Simulation summary

Task: estimate the r2SCANh result for Cs2Hf2Ge3Ta2O16 in Cmm2, orthorhombic.
Answer: calculated band gap 5.93 eV